Computed values

Compound  Symmetry  System  Theory  Minimum eigenvalue of the acoustic tensor at 7.5% tensile strain [GPa]  Minimum eigenvalue of the acoustic tensor at 10% tensile strain [GPa]
Co  P63/mmc  under a constant hydrostatic pressure of 8 GPa, in tension along [0001], other stresses relaxed, stress and strain counted from the hydrostatic state  DFT-PBEsol  66.6  50.6